DFT results

Task: estimate the RPBE ΔSCF on r2SCAN+rVV10 geometries result for a Si atom (in SiH; bonded to H, and to 4 Ta of the surface) of reacted SiH2Cl2 (split into SiH (on Ta), H (on Ta) and 2 × Cl (on Ta)) on adsorbate-free Ta(110) (surface coverage 0.81 nm⁻²) (remark: not checked against measurements; other products may be lower).
Answer: E_B(Si 2p3/2) + Φ(adsorbate-free surface) − E_B(Si 2p3/2, Si bonded to 2 H and 2 Cl in SiH2Cl2 gas) -5.76 eV